DFT results

Fe-Pt-Pd-Ni compound Fe2PtPdNi8 [#6], -1.5% axial strain in the [001] direction by GGA-PBE => lattice constant a 5.134 Å, lattice constant b 3.633 Å, lattice parameter c 7.985 Å, D_calc 10.30 g/cc, average nearest-neighbor distance 2.457 Å, min. Pt–1NN distance 2.518 Å
PbTiTe3, sheet by rev-vdW-DF2 => lattice constant a 3.942 Å, average nearest-neighbor distance 2.877 Å, thickness d from the bottommost to the topmost atom 8.138 Å